Computed values

| Formula | Space group | Case | Theory | Volume per atom [Å³/atom] |
|---|---|---|---|---|
| DyGdH6 | P-6m2 | 1 + 1 superlattice | MACE-MPA-0 (machine-learned potential) | 9.7 |